First-principles data

When NaCaLaBr6 [P3, #143] is calculated with PBEsol, the average volume per atom is 27.1 Å3/atom.
When elpasolite Cs2LiLuCl6 is calculated with PET-OMat-S (machine-learned potential), the ΔHf is -2.31 eV atom⁻¹.
We ran SevenNet-l3i5 (machine-learned potential) on FeCo2Pt [P4/mmm, #123] and found that its softest optical mode frequency at q = 0 (negative if unstable) is 64.35 1/cm.
When InGa2Al3As6 [P3m1, #156] (+3% (0001) biaxial strain) is calculated with GFN1-xTB (tight binding), the average volume per atom is 24.0 Å3/atom.